Simulation summary

orthorhombic CdBaSiSe₄ in Ama2, No. 40, (110)-oriented surface, against: water by HSE06, as a correction to r²SCAN+rVV10 => ionization energy (HSE06) 6.23 eV, E_vac − EC (HSE06) 3.18 eV